Calculated properties

- Ti3N2Se in P-6m2, hexagonal: r²SCAN net magnetization 0.00 μB/atom
- Sc4O4Se3 in Amm2, orthorhombic: r²SCAN net magnetization 0.00 μB/atom
- GaInCuAgTe4 in I-4, tetragonal: r2SCAN+rVV10 net magnetization 0.00 μB/atom
- Ge2Te in Cmcm, orthorhombic: r2SCAN+rVV10 net magnetization 0.00 μB/atom
- MgPdF6 in R-3: r²SCAN net magnetization 0.00 μB/atom
- LiSc5Zr3N9 in Imm2: r²SCAN net magnetization 0.00 μB/atom
- HfAu2MgS4 in C2/c, monoclinic: HSEsol net magnetization 0.00 μB/atom
- Hf2MgLuN4 in Imma, orthorhombic: r²SCAN net magnetization 0.00 μB/atom
- W4CaC4 in I4/m, tetragonal: GGA-PBEsol net magnetization 0.00 μB/atom
- GaNi2Sc7 in Pmmn, orthorhombic: r²SCAN net magnetization 0.00 μB/atom
- Al5Mg in P6_3/mmc, hexagonal: r²SCAN net magnetization 0.00 μB/atom
- P2S3 in C2, monoclinic: r2SCAN+rVV10 net magnetization 0.00 μB/atom
- CuAgBaSiTe4 in I-4, tetragonal: HSE06+D3 net magnetization 0.00 μB/atom
- MgSc3Y4 in P-6m2, hexagonal: GGA-PBEsol net magnetization 0.00 μB/atom
- Ag2PdO3 in R3c: r²SCAN net magnetization 0.00 μB/atom
- SnCsCl3 in Pna2_1, orthorhombic: r2SCAN+rVV10 net magnetization 0.00 μB/atom